Simulation summary

With PBEsol+DMFT, we obtain for a Mg atom occupying a Ti lattice site in cubic CoIrTiSi [F-43m, no. 216] (12.5% Mg) (remark: not the ground state) a long-time d-shell moment in the paramagnet (maximum over sites) of 1.156 Bohr magnetons and a max. d-shell μ_inst of 1.621 Bohr magnetons.